First-principles data

- TaC (I4/mmm), neutral Ta vacancy, under -1.6% of biaxial strain in the (001) plane, 32-atom cell, C-rich: PBEsol (remark: doubtful: it includes the strain energy of another functional's geometry) defect formation energy 3.20 eV
- SnZn2GeO6 (R3, #146), neutral Sn-on-Ge antisite defect, vs. pure elements, 40 atoms/cell: PBE defect formation energy 0.10 eV
- Hg3Cd3Se2Te4 (P1, #1), neutral missing Te atom (next to 3 Cd and 1 Hg), vs. pure elements, 24 atoms/cell: SevenNet-0 (machine-learned potential) defect formation energy 1.57 eV
- 6R-TaS2, neutral missing S atom (site 3 of 4), S-rich case, periodic cell with 24 atoms: vdW-DF (remark: doubtful: it includes the strain energy of another functional's geometry) defect formation energy 3.23 eV
- Ga5AlP3As3 (P1), neutral Al-on-P antisite (site 3 of 3), 36-atom cell, from the pure elements: MACE-MPA-0 (machine-learned potential) defect formation energy 1.84 eV
- Bi2BrI5 (Cm, #8), neutral Br-on-I antisite defect (site 1 of 3), vs. pure elements, 24 atoms/cell: LDA defect formation energy -0.27 eV
- C14 HfAl2 (P63/mmc), neutral B interstitial, 36-atom cell, Al-rich: PBEsol (remark: doubtful: it includes the strain energy of another functional's geometry) defect formation energy 2.12 eV
- Ni3V13 (P4/mmm, #123), neutral missing Ni atom (site 1 of 3), Ni-rich case, periodic cell with 32 atoms: PBE (remark: doubtful: it includes the strain energy of another functional's geometry) defect formation energy 2.23 eV